Computed values

| compound | system | theory | remark | infrared intensity (per cell, field normal to the surface) [km/mol] |
|---|---|---|---|---|
| Si(100)-(2×1):H with one H bonded to each Si of every dimer | band of the umbrella of CH3 bonded to Si (3 modes per cell) at the reacting site after the step Si-H* + SiMe3Cl → Si-SiMe3* + HCl, in-plane cell area of 1.2 nm² | PBEsol | not checked against measurements; the product may have lower forms | 4.0 |
| α-cristobalite SiO2(101) with 4.9 single silanols per nm² | band of the antisymmetric C-H stretch of CH3 bonded to N (the highest in wavenumber of 3 such; one mode per cell) at the reacting site after the step O-H* + Mo(NtBu)2(NMe2)2 → O-Mo(NtBu)2(NMe2)* + HNMe2, 1.6 nm² cell | rev-vdW-DF2 | not checked against measurements; the product may have lower forms | 1.6 |